Relaxed structures from a DFT study of Be on Au's site at the intrinsic stacking fault on (111) in Au (Fm-3m)

They can include metastable forms, forms that only their symmetry keeps from distorting, and reference structures, such as a clean host or a free molecule. Many lattices were held, and may come from another functional. Learned potentials proposed many of the starting structures, and made any amorphous part.

A periodic cell with the fault and a point defect at one site (131 Au and 1 Be atoms), relaxed in r2SCAN:
132
Lattice="8.7537 -5.054 0 0 10.108 0 0 0 26.2549" pbc="T T T"
Au 5.837 -3.37 2.368
Au 1.459 -0.842 2.37
Au 4.377 -0.842 2.368
Au 7.296 -0.843 2.368
Au 0 1.685 2.37
Au 2.918 1.685 2.37
Au 5.834 1.684 2.368
Au 1.459 4.212 2.368
Au 4.375 4.211 2.368
Au 7.295 4.212 2.368
Au 0 6.74 2.368
Au 2.918 6.74 2.368
Au 7.297 -4.211 4.759
Au 2.917 -1.683 4.759
Au 5.837 -1.685 4.754
Au 1.459 0.842 4.761
Au 4.374 0.843 4.759
Au 7.295 0.842 4.751
Au 0.001 3.367 4.759
Au 2.917 3.367 4.759
Au 5.835 3.369 4.754
Au 1.459 5.898 4.754
Au 4.377 5.896 4.751
Au 0.001 8.425 4.759
Au 4.378 -2.528 7.135
Au 5.837 0 7.135
Au 7.294 2.526 7.135
Au 0 5.055 7.135
Au 2.918 5.055 7.135
Au 5.835 5.054 7.135
Au 7.305 -2.533 7.154
Au 0.005 0.003 7.159
Au 2.913 0.003 7.159
Au 1.459 2.521 7.159
Au 4.366 2.521 7.154
Au 1.459 7.593 7.154
Au 5.847 -3.377 9.524
Au 4.394 -0.852 9.511
Au 7.307 -0.848 9.524
Au 5.825 1.677 9.524
Au 1.459 4.231 9.511
Au 4.365 4.206 9.524
Au 7.278 4.202 9.511
Au -0.001 6.752 9.524
Au 2.919 6.752 9.524
Au 1.459 -0.798 9.591
Au 0.038 1.663 9.591
Au 2.88 1.663 9.591
Au 7.371 -4.225 11.903
Au 5.847 -1.691 11.903
Au 2.892 -1.612 11.903
Be 1.459 0.842 11.903
Au 4.301 0.829 11.903
Au 7.295 0.842 11.9
Au 0.05 3.31 11.903
Au 2.868 3.31 11.903
Au 5.825 3.363 11.903
Au 1.459 5.909 11.903
Au 4.377 5.896 11.9
Au 0.026 8.496 11.903
Au 1.459 -0.801 14.228
Au 0.035 1.664 14.228
Au 2.882 1.664 14.228
Au 5.845 -3.375 14.294
Au 4.392 -0.851 14.31
Au 7.304 -0.847 14.294
Au 5.827 1.679 14.294
Au 1.459 4.229 14.31
Au 4.367 4.207 14.294
Au 7.28 4.203 14.31
Au -0.001 6.749 14.294
Au 2.919 6.749 14.294
Au 7.302 -4.207 16.68
Au 2.91 -1.68 16.68
Au 5.838 -1.686 16.693
Au 1.459 0.842 16.672
Au 4.369 0.847 16.68
Au 7.295 0.842 16.69
Au 0 3.361 16.68
Au 2.918 3.361 16.68
Au 5.834 3.368 16.693
Au 1.459 5.899 16.693
Au 4.377 5.896 16.69
Au 0.008 8.428 16.68
Au 4.376 -2.526 19.074
Au 7.296 -2.528 19.073
Au 0.001 0 19.069
Au 2.917 0 19.069
Au 5.835 0 19.074
Au 1.459 2.526 19.069
Au 4.376 2.526 19.073
Au 7.296 2.528 19.074
Au 0 5.053 19.074
Au 2.918 5.053 19.074
Au 5.837 5.054 19.074
Au 1.459 7.582 19.073
Au 5.837 -3.37 21.46
Au 1.459 -0.842 21.459
Au 4.376 -0.842 21.459
Au 7.295 -0.843 21.46
Au 0 1.684 21.459
Au 2.917 1.684 21.459
Au 5.835 1.684 21.46
Au 1.459 4.211 21.459
Au 4.376 4.211 21.46
Au 7.296 4.212 21.459
Au 0 6.739 21.46
Au 2.918 6.739 21.46
Au 7.295 -4.212 23.848
Au 2.918 -1.685 23.848
Au 5.836 -1.685 23.847
Au 1.459 0.842 23.846
Au 4.377 0.842 23.848
Au 7.295 0.842 23.848
Au 0 3.37 23.848
Au 2.918 3.37 23.848
Au 5.836 3.369 23.847
Au 1.459 5.897 23.847
Au 4.377 5.896 23.848
Au 0 8.423 23.848
Au 4.377 -2.527 26.235
Au 7.295 -2.527 26.235
Au 0.001 0.001 26.236
Au 2.917 0.001 26.236
Au 5.835 0 26.235
Au 1.459 2.526 26.236
Au 4.377 2.527 26.235
Au 7.295 2.527 26.235
Au 0 5.054 26.235
Au 2.918 5.054 26.235
Au 5.836 5.054 26.235
Au 1.459 7.581 26.235

A periodic cell with the fault and a point defect at one site (131 Au and 1 Be atoms), relaxed in r2SCAN:
132
Lattice="8.7537 -5.054 0 0 10.108 0 0 0 26.2549" pbc="T T T"
Au 5.836 -3.369 2.369
Au 1.46 -0.842 2.375
Au 4.376 -0.842 2.375
Au 7.295 -0.843 2.371
Au 0.001 1.685 2.375
Au 2.918 1.685 2.374
Au 5.835 1.685 2.375
Au 1.459 4.211 2.375
Au 4.376 4.211 2.375
Au 7.294 4.211 2.371
Au 0 6.739 2.369
Au 2.918 6.739 2.371
Au 2.918 -1.674 4.769
Au 5.837 -1.686 4.754
Au 1.464 0.845 4.769
Au 4.372 0.845 4.769
Au 7.297 0.842 4.754
Au 0.009 3.364 4.769
Au 2.918 3.364 4.769
Au 5.827 3.364 4.769
Au 8.753 3.368 4.754
Au 1.458 5.898 4.754
Au 4.378 5.898 4.754
Au 7.293 5.896 4.754
Au 4.376 -2.513 7.144
Au 7.307 -2.533 7.144
Au 5.848 -0.007 7.127
Au 7.283 2.521 7.144
Au 0.011 5.047 7.144
Au 5.825 5.047 7.144
Au 8.741 5.047 7.127
Au 2.918 5.068 7.127
Au 1.46 7.595 7.144
Au 2.918 0.045 7.199
Au 1.498 2.504 7.199
Au 4.338 2.504 7.199
Au 5.836 -3.369 9.507
Au 1.495 -0.779 9.51
Au 4.341 -0.779 9.51
Au 7.296 -0.843 9.509
Au 0.073 1.684 9.51
Be 2.918 1.685 9.512
Au 5.763 1.684 9.51
Au 1.496 4.149 9.51
Au 4.34 4.149 9.51
Au 7.294 4.211 9.509
Au 0 6.739 9.507
Au 2.918 6.74 9.509
Au 1.496 0.864 11.832
Au 4.339 0.864 11.832
Au 2.918 3.326 11.832
Au 7.306 -4.206 11.883
Au 5.826 -1.678 11.883
Au 8.742 -1.678 11.904
Au 7.284 0.848 11.883
Au 5.847 3.376 11.904
Au 1.46 5.884 11.883
Au 4.376 5.884 11.883
Au 0.01 8.43 11.883
Au 2.918 8.41 11.904
Au 5.836 -3.369 14.292
Au 1.459 -0.837 14.289
Au 4.377 -0.837 14.289
Au 7.292 -0.84 14.298
Au 0.005 1.682 14.289
Au 2.918 1.685 14.285
Au 5.831 1.682 14.289
Au 1.464 4.209 14.289
Au 4.372 4.209 14.289
Au 7.298 4.214 14.298
Au 0 6.739 14.292
Au 2.918 6.735 14.298
Au 7.295 -4.211 16.691
Au 2.918 -1.685 16.69
Au 5.835 -1.685 16.691
Au 1.459 0.843 16.689
Au 4.376 0.843 16.689
Au 7.295 0.843 16.691
Au 0 3.369 16.69
Au 2.918 3.369 16.689
Au 5.836 3.369 16.69
Au 1.458 5.896 16.691
Au 4.378 5.896 16.691
Au 0.001 8.423 16.691
Au 4.377 -2.526 19.078
Au 7.295 -2.527 19.078
Au 0 0 19.077
Au 2.918 0 19.077
Au 5.836 0 19.077
Au 1.459 2.527 19.077
Au 4.377 2.527 19.077
Au 7.294 2.527 19.078
Au 0.001 5.054 19.078
Au 2.918 5.054 19.077
Au 5.835 5.054 19.078
Au 1.459 7.582 19.078
Au 5.836 -3.369 21.465
Au 1.458 -0.842 21.465
Au 4.377 -0.842 21.465
Au 7.295 -0.842 21.465
Au 0 1.684 21.465
Au 2.918 1.685 21.463
Au 5.836 1.684 21.465
Au 1.46 4.212 21.465
Au 4.376 4.212 21.465
Au 7.295 4.212 21.465
Au 0 6.739 21.465
Au 2.918 6.739 21.465
Au 7.295 -4.211 23.853
Au 2.918 -1.684 23.852
Au 5.835 -1.685 23.853
Au 1.46 0.843 23.853
Au 4.376 0.843 23.853
Au 7.295 0.843 23.853
Au 0 3.369 23.852
Au 2.918 3.368 23.853
Au 5.836 3.369 23.852
Au 1.459 5.896 23.853
Au 4.377 5.896 23.853
Au 0 8.423 23.853
Au 4.376 -2.526 26.24
Au 7.296 -2.527 26.24
Au 0.001 0 26.24
Au 2.918 0 26.242
Au 5.835 0 26.24
Au 1.459 2.527 26.242
Au 4.377 2.527 26.242
Au 7.294 2.527 26.24
Au 0.001 5.053 26.24
Au 2.918 5.053 26.24
Au 5.835 5.053 26.24
Au 1.459 7.582 26.24

A periodic cell with the fault and a point defect at one site (131 Au and 1 Be atoms), relaxed in r2SCAN:
132
Lattice="8.7537 -5.054 0 0 10.108 0 0 0 26.2549" pbc="T T T"
Au 5.845 -3.374 2.386
Au 1.455 -0.84 2.386
Au 4.379 -0.843 2.372
Au 7.294 -0.84 2.372
Au 0 1.68 2.386
Au 2.909 1.68 2.386
Au 5.835 1.683 2.372
Au 1.46 4.214 2.372
Au 4.375 4.211 2.372
Au 7.299 4.214 2.386
Au 0 6.749 2.386
Au 2.919 6.737 2.372
Au 2.93 -1.692 4.744
Au 0 3.383 4.744
Au 5.824 3.362 4.744
Au 7.334 -4.234 4.816
Au 5.847 -1.692 4.762
Au 1.42 0.82 4.816
Au 4.365 0.836 4.762
Au 7.296 0.856 4.762
Au 2.907 3.362 4.762
Au 1.458 5.91 4.762
Au 4.389 5.89 4.762
Au 0 8.469 4.816
Au 7.331 -2.59 7.128
Au 4.377 -2.527 7.127
Be 0 0 7.132
Au 2.845 0 7.128
Au 5.836 0 7.127
Au 1.423 2.464 7.128
Au 4.377 2.527 7.127
Au 7.331 2.59 7.128
Au 0 5.054 7.127
Au 2.918 5.054 7.127
Au 5.908 5.054 7.128
Au 1.423 7.644 7.128
Au 1.42 -0.82 9.44
Au 0 1.64 9.44
Au 7.334 4.234 9.44
Au 5.823 -3.362 9.51
Au 7.296 -0.856 9.492
Au 4.365 -0.836 9.492
Au 2.93 1.692 9.51
Au 5.847 1.692 9.492
Au 1.458 4.198 9.492
Au 4.389 4.218 9.492
Au 0 6.724 9.51
Au 2.907 6.746 9.492
Au 7.299 -4.214 11.878
Au 2.91 -1.68 11.878
Au 5.836 -1.683 11.892
Au 1.455 0.84 11.878
Au 4.378 0.842 11.892
Au 7.293 0.841 11.892
Au 0 3.361 11.878
Au 2.918 3.371 11.892
Au 5.843 3.374 11.878
Au 1.46 5.895 11.892
Au 4.375 5.896 11.892
Au 0 8.428 11.878
Au 5.837 -3.37 14.297
Au 1.459 -0.843 14.295
Au 4.376 -0.842 14.298
Au 7.295 -0.843 14.298
Au 0 1.685 14.295
Au 2.917 1.684 14.297
Au 5.836 1.685 14.298
Au 1.459 4.211 14.298
Au 4.378 4.212 14.298
Au 7.294 4.211 14.295
Au 0 6.74 14.297
Au 2.917 6.739 14.298
Au 7.295 -4.212 16.694
Au 2.918 -1.685 16.694
Au 5.836 -1.685 16.695
Au 1.459 0.842 16.694
Au 4.376 0.842 16.695
Au 7.295 0.843 16.695
Au 0 3.369 16.694
Au 2.918 3.369 16.695
Au 5.836 3.369 16.694
Au 1.459 5.897 16.695
Au 4.377 5.896 16.695
Au 0 8.424 16.694
Au 4.377 -2.527 19.082
Au 7.295 -2.527 19.082
Au 0 0 19.08
Au 2.918 -0.001 19.082
Au 5.836 0 19.082
Au 1.458 2.527 19.082
Au 4.377 2.527 19.082
Au 7.294 2.527 19.082
Au 0 5.054 19.082
Au 2.918 5.054 19.082
Au 5.836 5.053 19.082
Au 1.46 7.581 19.082
Au 5.836 -3.369 21.468
Au 1.458 -0.842 21.47
Au 4.377 -0.842 21.47
Au 7.295 -0.843 21.47
Au 0 1.684 21.47
Au 2.918 1.685 21.468
Au 5.836 1.685 21.47
Au 1.459 4.211 21.47
Au 4.377 4.212 21.47
Au 7.296 4.212 21.47
Au 0 6.739 21.468
Au 2.918 6.739 21.47
Au 7.295 -4.212 23.858
Au 2.917 -1.684 23.856
Au 5.836 -1.686 23.857
Au 1.459 0.842 23.858
Au 4.376 0.842 23.857
Au 7.295 0.843 23.857
Au 0 3.369 23.856
Au 2.917 3.368 23.857
Au 5.836 3.37 23.856
Au 1.459 5.897 23.857
Au 4.378 5.896 23.857
Au 0 8.423 23.858
Au 4.377 -2.527 26.243
Au 7.295 -2.528 26.247
Au 0 0 26.246
Au 2.917 0 26.247
Au 5.836 0 26.24
Au 1.459 2.526 26.247
Au 4.377 2.527 26.243
Au 7.295 2.528 26.247
Au 0 5.054 26.243
Au 2.918 5.054 26.24
Au 5.837 5.054 26.247
Au 1.458 7.582 26.247

A periodic cell with the fault and a point defect at one site (131 Au and 1 Be atoms), relaxed in r2SCAN:
132
Lattice="8.7537 -5.054 0 0 10.108 0 0 0 26.2549" pbc="T T T"
Au 2.918 0.045 0.049
Au 1.498 2.504 0.049
Au 4.338 2.504 0.049
Au 5.836 -3.369 2.361
Au 1.495 -0.779 2.361
Au 4.341 -0.779 2.361
Au 7.295 -0.842 2.361
Au 0.073 1.685 2.361
Be 2.918 1.685 2.363
Au 5.763 1.685 2.361
Au 1.495 4.149 2.361
Au 4.34 4.149 2.361
Au 7.295 4.212 2.361
Au 0 6.739 2.361
Au 2.918 6.739 2.361
Au 7.307 -4.206 4.727
Au 5.825 -1.677 4.727
Au 8.742 -1.678 4.744
Au 7.283 0.848 4.727
Au 1.498 0.865 4.674
Au 4.338 0.865 4.674
Au 2.918 3.324 4.674
Au 5.848 3.376 4.744
Au 1.46 5.883 4.727
Au 4.376 5.883 4.727
Au 0.011 8.43 4.727
Au 2.918 8.409 4.744
Au 7.293 -2.527 7.117
Au 0.009 0.005 7.103
Au 2.918 0.005 7.102
Au 5.827 0.005 7.103
Au 8.753 0.002 7.117
Au 1.463 2.525 7.102
Au 4.373 2.525 7.102
Au 7.297 2.527 7.117
Au 2.918 5.044 7.103
Au 5.837 5.056 7.117
Au 1.458 7.579 7.117
Au 4.378 7.579 7.117
Au 5.836 -3.369 9.502
Au 1.459 -0.842 9.496
Au 4.377 -0.842 9.496
Au 7.294 -0.842 9.5
Au 0.001 1.685 9.496
Au 2.918 1.685 9.497
Au 5.835 1.685 9.496
Au 1.459 4.211 9.496
Au 4.376 4.211 9.496
Au 7.295 4.212 9.5
Au 0 6.739 9.502
Au 2.918 6.738 9.5
Au 7.296 -4.211 11.896
Au 2.918 -1.684 11.897
Au 5.835 -1.684 11.896
Au 1.459 0.842 11.894
Au 4.377 0.842 11.894
Au 7.293 0.843 11.896
Au 0.001 3.369 11.897
Au 2.918 3.369 11.894
Au 5.835 3.369 11.897
Au 1.459 5.895 11.896
Au 4.377 5.895 11.896
Au 0.001 8.424 11.896
Au 5.836 -3.369 14.306
Au 1.458 -0.842 14.307
Au 4.378 -0.842 14.307
Au 7.296 -0.843 14.307
Au 0 1.684 14.307
Au 2.918 1.685 14.304
Au 5.836 1.684 14.307
Au 1.46 4.212 14.307
Au 4.376 4.212 14.307
Au 7.294 4.211 14.307
Au 0 6.739 14.306
Au 2.918 6.74 14.307
Au 7.295 -4.212 16.705
Au 2.918 -1.684 16.704
Au 5.836 -1.685 16.705
Au 1.46 0.843 16.705
Au 4.376 0.843 16.705
Au 7.295 0.842 16.705
Au 0 3.369 16.704
Au 2.918 3.368 16.705
Au 5.836 3.369 16.704
Au 1.459 5.896 16.705
Au 4.377 5.896 16.705
Au 0 8.423 16.705
Au 4.376 -2.526 19.091
Au 7.296 -2.527 19.091
Au 0.001 0 19.091
Au 2.918 0 19.093
Au 5.835 0 19.091
Au 1.459 2.527 19.093
Au 4.377 2.527 19.093
Au 7.294 2.527 19.091
Au 0.001 5.053 19.091
Au 2.918 5.053 19.091
Au 5.835 5.053 19.091
Au 1.459 7.582 19.091
Au 5.836 -3.369 21.474
Au 1.46 -0.842 21.481
Au 4.376 -0.842 21.481
Au 7.295 -0.843 21.477
Au 0.001 1.685 21.481
Au 2.918 1.685 21.481
Au 5.835 1.685 21.481
Au 1.459 4.211 21.481
Au 4.377 4.211 21.481
Au 7.294 4.211 21.477
Au 0 6.739 21.474
Au 2.918 6.739 21.477
Au 2.918 -1.675 23.874
Au 5.837 -1.686 23.86
Au 1.463 0.845 23.875
Au 4.373 0.845 23.875
Au 7.297 0.842 23.86
Au 0.009 3.364 23.874
Au 2.918 3.364 23.875
Au 5.827 3.364 23.874
Au 8.752 3.368 23.86
Au 1.458 5.898 23.86
Au 4.378 5.898 23.86
Au 7.293 5.896 23.86
Au 5.848 -0.007 26.233
Au 8.741 5.047 26.233
Au 2.918 5.068 26.233
Au 4.376 -2.514 26.25
Au 7.307 -2.533 26.25
Au 7.283 2.521 26.25
Au 0.011 5.047 26.25
Au 5.825 5.047 26.25
Au 1.46 7.594 26.25

A periodic cell with the fault and a point defect at one site (131 Au and 1 Be atoms), relaxed in r2SCAN:
132
Lattice="8.7537 -5.054 0 0 10.108 0 0 0 26.2549" pbc="T T T"
Au 7.295 -0.856 2.344
Au 1.419 -0.819 2.29
Au 4.365 -0.836 2.344
Au 0 1.639 2.29
Au 5.848 1.692 2.344
Au 1.458 4.198 2.344
Au 4.389 4.218 2.344
Au 7.334 4.234 2.29
Au 2.906 6.746 2.344
Au 5.823 -3.362 2.362
Au 2.931 1.692 2.362
Au 0 6.723 2.362
Au 7.299 -4.214 4.72
Au 2.909 -1.68 4.72
Au 5.835 -1.683 4.735
Au 1.455 0.84 4.72
Au 4.379 0.842 4.735
Au 7.294 0.84 4.735
Au 0 3.359 4.72
Au 2.919 3.371 4.735
Au 5.845 3.374 4.72
Au 1.46 5.894 4.735
Au 4.375 5.896 4.735
Au 0 8.428 4.72
Au 4.376 -2.527 7.118
Au 7.295 -2.528 7.114
Au 0 0 7.114
Au 2.917 0 7.114
Au 5.836 0 7.12
Au 1.458 2.526 7.114
Au 4.377 2.527 7.118
Au 7.295 2.528 7.114
Au 0 5.054 7.118
Au 2.918 5.054 7.12
Au 5.837 5.054 7.114
Au 1.459 7.582 7.114
Au 5.836 -3.37 9.503
Au 1.459 -0.842 9.501
Au 4.376 -0.842 9.503
Au 7.295 -0.843 9.503
Au 0 1.685 9.501
Au 2.918 1.684 9.503
Au 5.837 1.686 9.503
Au 1.459 4.211 9.503
Au 4.378 4.212 9.503
Au 7.295 4.212 9.501
Au 0 6.739 9.503
Au 2.917 6.74 9.503
Au 7.295 -4.212 11.9
Au 2.917 -1.684 11.901
Au 5.836 -1.685 11.9
Au 1.458 0.842 11.9
Au 4.377 0.842 11.9
Au 7.295 0.842 11.9
Au 0 3.368 11.901
Au 2.918 3.369 11.9
Au 5.837 3.37 11.901
Au 1.459 5.896 11.9
Au 4.377 5.896 11.9
Au 0 8.424 11.9
Au 5.837 -3.37 14.31
Au 1.458 -0.842 14.312
Au 4.377 -0.842 14.311
Au 7.295 -0.842 14.311
Au 0 1.684 14.312
Au 2.917 1.684 14.31
Au 5.836 1.685 14.311
Au 1.459 4.212 14.311
Au 4.377 4.212 14.311
Au 7.295 4.212 14.312
Au 0 6.739 14.31
Au 2.918 6.739 14.311
Au 7.295 -4.212 16.71
Au 2.918 -1.684 16.708
Au 5.837 -1.686 16.708
Au 1.459 0.842 16.71
Au 4.376 0.842 16.708
Au 7.295 0.843 16.708
Au 0 3.369 16.708
Au 2.917 3.368 16.708
Au 5.836 3.37 16.708
Au 1.459 5.897 16.708
Au 4.378 5.896 16.708
Au 0 8.423 16.71
Au 4.377 -2.527 19.094
Au 7.295 -2.528 19.098
Au 0 0 19.097
Au 2.917 0 19.098
Au 5.836 0 19.091
Au 1.459 2.526 19.098
Au 4.376 2.527 19.094
Au 7.295 2.528 19.098
Au 0 5.054 19.094
Au 2.918 5.054 19.091
Au 5.837 5.054 19.098
Au 1.458 7.582 19.098
Au 5.845 -3.374 21.491
Au 1.455 -0.84 21.492
Au 4.379 -0.842 21.477
Au 7.294 -0.84 21.477
Au 0 1.68 21.492
Au 2.909 1.68 21.491
Au 5.835 1.683 21.477
Au 1.46 4.214 21.477
Au 4.375 4.212 21.477
Au 7.299 4.214 21.492
Au 0 6.749 21.491
Au 2.919 6.737 21.477
Au 2.931 -1.692 23.849
Au 0 3.385 23.849
Au 5.823 3.362 23.849
Au 7.334 -4.234 23.921
Au 5.848 -1.692 23.868
Au 1.419 0.819 23.921
Au 4.365 0.836 23.868
Au 7.295 0.856 23.868
Au 2.906 3.362 23.868
Au 1.458 5.91 23.868
Au 4.389 5.89 23.868
Au 0 8.469 23.921
Au 7.332 -2.591 26.233
Au 4.377 -2.527 26.233
Be 0 0 26.233
Au 2.844 0 26.233
Au 5.836 0 26.233
Au 1.422 2.463 26.233
Au 4.377 2.527 26.233
Au 7.332 2.591 26.233
Au 0 5.054 26.233
Au 2.918 5.054 26.233
Au 5.909 5.054 26.233
Au 1.422 7.645 26.233

A periodic cell with the fault and a point defect at one site (131 Au and 1 Be atoms), relaxed in r2SCAN:
132
Lattice="8.7537 -5.054 0 0 10.108 0 0 0 26.2549" pbc="T T T"
Au 8.743 -3.372 2.367
Au 4.366 -0.844 2.361
Au 7.287 -0.846 2.364
Au 2.908 1.683 2.368
Au 5.825 1.681 2.365
Au 8.743 1.684 2.364
Au 1.449 4.208 2.366
Au 4.365 4.209 2.366
Au 7.284 4.209 2.366
Au 2.908 6.738 2.364
Au 5.827 6.734 2.364
Au 1.448 9.263 2.366
Au 5.816 -1.688 4.742
Au 7.28 0.837 4.746
Au 5.818 3.364 4.748
Au 1.444 5.89 4.747
Au 4.359 5.89 4.748
Au 8.738 -1.691 4.755
Au 1.441 0.839 4.752
Au 4.359 0.839 4.751
Au 2.9 3.363 4.757
Au 8.738 3.365 4.752
Au 7.278 5.891 4.753
Au 2.901 8.421 4.75
Au 7.265 -2.532 7.128
Au 2.891 -0.003 7.139
Au 5.812 -0.002 7.126
Au 8.735 -0.005 7.133
Au 1.432 2.517 7.148
Au 4.35 2.521 7.143
Au 7.275 2.523 7.13
Au 2.895 5.043 7.141
Au 5.806 5.044 7.135
Au 8.728 5.052 7.138
Au 1.439 7.572 7.132
Au 4.35 7.572 7.128
Au 8.733 -3.387 9.545
Au 4.351 -0.852 9.5
Au 7.264 -0.84 9.501
Au 5.811 1.685 9.51
Au 8.739 1.69 9.518
Au 1.433 4.2 9.523
Au 4.327 4.184 9.542
Au 7.257 4.21 9.513
Au 2.89 6.739 9.525
Au 5.8 6.728 9.511
Au 1.41 9.293 9.53
Au 2.852 1.643 9.55
Au 5.794 -1.692 11.894
Au 8.695 -1.698 11.862
Au 2.833 -1.559 11.881
Au 4.358 0.836 11.904
Au 7.287 0.866 11.897
Au 2.751 3.169 11.927
Au 5.786 3.369 11.906
Au 8.743 3.449 11.896
Au 1.449 5.898 11.901
Au 4.308 5.878 11.898
Au 7.275 5.896 11.875
Be 1.992 0.722 12.461
Au 0.146 1.642 14.104
Au 5.893 -3.365 14.288
Au 4.435 -0.854 14.327
Au 7.343 -0.866 14.293
Au 1.488 -0.829 14.274
Au 5.889 1.692 14.315
Au 1.483 4.237 14.303
Au 4.403 4.243 14.296
Au 7.314 4.228 14.296
Au 0.023 6.747 14.295
Au 2.945 6.756 14.29
Au 3.005 1.713 14.38
Au 7.337 -4.198 16.663
Au 2.938 -1.676 16.695
Au 5.875 -1.686 16.699
Au 1.473 0.849 16.693
Au 4.415 0.846 16.729
Au 7.328 0.836 16.698
Au 0.034 3.354 16.667
Au 2.95 3.397 16.723
Au 5.863 3.381 16.698
Au 1.483 5.906 16.695
Au 4.409 5.915 16.693
Au 0.023 8.427 16.686
Au 4.399 -2.517 19.082
Au 7.321 -2.526 19.071
Au 0.014 0.004 19.072
Au 2.934 0.005 19.087
Au 5.861 0 19.09
Au 1.476 2.533 19.079
Au 4.398 2.536 19.094
Au 7.312 2.529 19.079
Au 0.022 5.058 19.078
Au 2.938 5.072 19.088
Au 5.855 5.062 19.076
Au 1.475 7.59 19.079
Au 5.85 -3.365 21.462
Au 1.468 -0.837 21.465
Au 4.388 -0.837 21.47
Au 7.311 -0.841 21.464
Au 0.012 1.688 21.462
Au 2.929 1.69 21.469
Au 5.848 1.687 21.47
Au 1.472 4.216 21.464
Au 4.388 4.219 21.469
Au 7.306 4.215 21.459
Au 0.011 6.744 21.466
Au 2.93 6.749 21.467
Au 7.299 -4.21 23.847
Au 5.842 -1.683 23.849
Au 1.463 0.845 23.849
Au 0.006 3.372 23.849
Au 5.841 3.372 23.85
Au 1.465 5.899 23.849
Au 0.003 8.427 23.85
Au 2.922 -1.681 23.853
Au 4.382 0.845 23.854
Au 7.3 0.844 23.85
Au 2.922 3.374 23.852
Au 4.382 5.9 23.85
Au 8.752 -5.053 26.235
Au 7.293 -2.527 26.233
Au 2.914 0.002 26.236
Au 5.834 0 26.234
Au 8.752 -0.001 26.235
Au 1.456 2.526 26.236
Au 4.374 2.528 26.236
Au 7.292 2.528 26.235
Au 2.915 5.054 26.236
Au 5.834 5.054 26.235
Au 1.456 7.582 26.234
Au 4.375 7.581 26.234

A periodic cell with the fault and a point defect at one site (131 Au and 1 Be atoms), relaxed in r2SCAN:
132
Lattice="8.7537 -5.054 0 0 10.108 0 0 0 26.2549" pbc="T T T"
Au 4.391 -0.852 2.365
Au 7.312 -0.854 2.367
Au 1.47 -0.845 2.371
Au 0.014 1.678 2.38
Au 2.928 1.677 2.375
Au 5.85 1.674 2.365
Au 1.47 4.2 2.38
Au 4.383 4.2 2.371
Au 7.308 4.206 2.36
Au 0.013 6.731 2.362
Au 2.928 6.727 2.36
Au 5.848 6.728 2.362
Au 5.857 -1.698 4.744
Au 4.392 0.831 4.744
Au 7.316 0.828 4.744
Au 5.851 3.363 4.74
Au 4.391 5.883 4.745
Au 0.017 8.415 4.745
Au 2.93 8.41 4.74
Au 1.477 0.846 4.782
Au 0.034 3.348 4.789
Au 2.922 3.348 4.782
Au 1.472 5.886 4.753
Au 7.308 5.887 4.753
Au 7.316 -2.538 7.135
Au 2.956 -0.001 7.142
Au 5.857 -0.014 7.118
Au 4.395 2.491 7.142
Au 7.302 2.522 7.125
Au 0.019 5.038 7.135
Au 5.831 5.04 7.142
Au 2.928 5.051 7.125
Au 1.467 7.589 7.142
Au 4.383 7.574 7.125
Au 0.006 10.097 7.125
Au 1.567 2.463 7.301
Au 8.721 -3.366 9.523
Au 4.372 -0.811 9.493
Au 7.278 -0.835 9.508
Au 1.528 -0.714 9.491
Au 5.805 1.671 9.493
Au 4.299 4.085 9.491
Au 1.438 4.235 9.523
Au 7.274 4.201 9.505
Au 5.804 6.703 9.505
Au 0.013 6.781 9.505
Au 2.915 6.759 9.505
Be 2.324 2.025 9.88
Au 4.344 0.859 11.814
Au 5.808 -1.678 11.887
Au 8.709 -1.661 11.93
Au 1.479 0.863 11.854
Au 7.274 0.86 11.887
Au 2.908 3.338 11.854
Au 5.835 3.369 11.895
Au 1.441 5.91 11.902
Au 4.353 5.876 11.88
Au 7.272 5.902 11.902
Au 2.916 8.421 11.895
Au 0.003 8.451 11.88
Au 8.745 -3.368 14.3
Au 1.446 -0.834 14.291
Au 4.362 -0.831 14.294
Au 7.274 -0.832 14.31
Au 2.908 1.688 14.293
Au 5.817 1.689 14.294
Au 8.739 1.691 14.299
Au 1.452 4.215 14.3
Au 4.361 4.216 14.291
Au 7.283 4.218 14.301
Au 2.905 6.742 14.301
Au 5.821 6.745 14.299
Au 5.823 -1.681 16.696
Au 8.744 -1.681 16.696
Au 1.45 0.844 16.694
Au 4.367 0.846 16.692
Au 7.284 0.848 16.696
Au 2.91 3.373 16.694
Au 5.826 3.375 16.692
Au 8.744 3.371 16.696
Au 1.448 5.901 16.697
Au 4.368 5.901 16.696
Au 7.284 5.9 16.697
Au 2.906 8.425 16.692
Au 4.37 -2.523 19.083
Au 7.288 -2.526 19.081
Au 2.911 0.002 19.078
Au 5.829 0.002 19.078
Au 8.747 0.002 19.081
Au 1.451 2.529 19.079
Au 4.37 2.529 19.078
Au 7.287 2.528 19.083
Au 2.911 5.056 19.079
Au 5.827 5.054 19.082
Au 8.746 5.056 19.079
Au 1.452 7.586 19.082
Au 8.752 -3.371 21.466
Au 1.457 -0.842 21.467
Au 4.376 -0.842 21.467
Au 7.293 -0.843 21.466
Au 2.917 1.683 21.462
Au 5.833 1.682 21.467
Au 8.752 1.684 21.466
Au 1.458 4.211 21.466
Au 4.373 4.21 21.467
Au 7.292 4.211 21.465
Au 2.915 6.738 21.465
Au 5.834 6.737 21.466
Au 5.838 3.365 23.849
Au 2.921 8.42 23.849
Au 5.84 -1.689 23.851
Au 1.463 0.84 23.853
Au 4.378 0.84 23.853
Au 7.299 0.838 23.851
Au 0.004 3.365 23.851
Au 2.92 3.364 23.853
Au 1.462 5.892 23.852
Au 4.38 5.892 23.851
Au 7.298 5.892 23.852
Au 0.004 8.42 23.851
Au 7.305 -2.535 26.238
Au 0.009 -0.004 26.237
Au 2.926 -0.006 26.241
Au 5.845 -0.007 26.234
Au 1.466 2.521 26.244
Au 4.384 2.52 26.241
Au 7.302 2.52 26.234
Au 0.01 5.046 26.238
Au 2.924 5.045 26.237
Au 5.842 5.045 26.236
Au 1.468 7.577 26.236
Au 4.385 7.575 26.234
